Computed values

Crystal, Space group, Case, Functional, Remark, Substitution energy [eV]
Sc3NiZn2, C2/m, "Pt substituting for Ni, 1 in 4", MS1, doubtful: it includes the strain energy of another functional's geometry, -1.89
Pt₂Si, I4/mmm, "In substituting for Pt (In_Pt), site fraction 1/16", mBEEF, doubtful: it includes the strain energy of another functional's geometry, 2.92
In₂Ga₃PAs₄, Cm, "Al substituting for In (Al_In) (next to 3 As and 1 P), site fraction 1/6", HSE06, doubtful: it includes the strain energy of another functional's geometry, -0.64
A15 Nb₃Ge, -, "Sc substituting for Ge (Sc_Ge), site fraction 1/8", SevenNet-l3i5 (machine-learned potential), -, 1.69
A15 Cr₃Ge, -, "Si substituting for Ge (Si_Ge), site fraction 1/8", PET-OMAD-S (machine-learned potential), -, -0.90
tetragonal BaO₂, -, "Zr substituting for Ba (Zr_Ba), site fraction 1/16", PET-OMat-S (machine-learned potential), "doubtful: the cells may differ in a second way, such as a distortion that only some of them made, so their differences needn't come from the stated change", -2.24
Ru2Al3, I4/mmm, "Ag substituting for Ru, 1 in 10", r2SCAN+rVV10, -, 1.73
rutile GeO2, P42/mnm, "Li substituting for Ge, 1 in 8", GAM, -, 5.19
Nb₃B₄, C2/m, "Al substituting for B (Al_B) (3-fold site), site fraction 1/20", r2SCAN+SOC, doubtful: it includes the strain energy of another functional's geometry, 3.33
Mg₃La₂Zn₃, R3m, "Al substituting for Zn (Al_Zn) (site 1 of 3), site fraction 1/12", BEEF-vdW, doubtful: it includes the strain energy of another functional's geometry, 0.24
Cu₂SiSSe₂, Cmc2₁, "In substituting for Si (In_Si), site fraction 1/6", PET-OMat-S (machine-learned potential), -, -0.25
PtPd₆Au, P4/mmm, "Ir substituting for Pt (Ir_Pt), site fraction 1/4", r2SCAN, -, 0.58
ScInAl₂N₄, P3m1, "O substituting for N (O_N) (site 1 of 8), site fraction 1/32", MACE-MPA-0 (machine-learned potential), -, -2.98
Ta2Ni3, P4/nmm, "Nb substituting for Ta (10-fold site), 1 in 16", PBEsol, -, 0.25
Ba₂CuO₃, Immm, "Y substituting for Ba (Y_Ba), site fraction 1/10", r2SCAN+SOC, doubtful: it includes the strain energy of another functional's geometry, -2.00
Ir₄CoAl₅, P4/mmm, "Fe substituting for Co (Fe_Co), site fraction 1/4", MACE-MPA-0 (machine-learned potential), -, 0.26
CaInB₂O₆, R-3, "Ga substituting for In (Ga_In), site fraction 1/4", r2SCAN+SOC, -, -0.10
InCoF6, R-3, "Zn substituting for In, 1 in 4", r2SCAN+rVV10, "doubtful: the run may have ended in a false, metastable or unconverged electronic or spin state", 2.12
Ca₃La₃Sn₄, Amm2, "Y substituting for La (Y_La) (site 1 of 2), site fraction 1/9", HSE06, -, 0.34
2H-NbS2, P63/mmc, "Se substituting for S, 1 in 16", r2SCAN, doubtful: it includes the strain energy of another functional's geometry, 0.22
BSi₂P, I-42d, "Sn substituting for P (Sn_P), site fraction 1/16", vdW-DF-cx, doubtful: it includes the strain energy of another functional's geometry, 2.70
Sr₂Pt₃ZnGe₄, C222, "In substituting for Ge (In_Ge) (site 3 of 3), site fraction 1/12", BEEF-vdW, doubtful: it includes the strain energy of another functional's geometry, 0.18
Hf₂Pd₉Sn, P4/mmm, "Ta substituting for Hf (Ta_Hf), site fraction 1/4", r2SCAN, -, 1.85
Zr₈N₃O₂, C2/m, "Hf substituting for Zr (Hf_Zr) (next to 2 N and 2 O), site fraction 1/16", HSE06, -, 0.19
CrMnIrSi, F-43m, "Sn substituting for Si, 1 in 8", r2SCAN, -, 0.74
ZnTe, F-43m, "Nb substituting for Zn, 1 in 16", MACE-MPA-0+D3(BJ) (machine-learned potential), -, 2.42
Ca2CuGe2, C2/m, "Ta substituting for Ca (11-fold site), 1 in 12", BEEF-vdW, doubtful: it includes the strain energy of another functional's geometry, 2.47
LaYSiO5, Pc, "In substituting for Si (site 1 of 2), 1 in 4", r2SCAN, -, 7.42
Bi₃InS₆, Cm, "Zn substituting for Bi (Zn_Bi) (site 3 of 3), site fraction 1/9", r2SCAN+rVV10, -, 0.39
Hf₄PdGa, P4/mcc, "Cd substituting for Pd (Cd_Pd), site fraction 1/4", PBEsol, -, 1.96
orthorhombic PbO, -, "Hf substituting for Pb (Hf_Pb), site fraction 1/16", HSE06, doubtful: it includes the strain energy of another functional's geometry, -2.85
δ-SrSiO₃, -, "Y substituting for Sr (Y_Sr) (site 3 of 3), site fraction 1/6", SevenNet-l3i5 (machine-learned potential), -, 0.82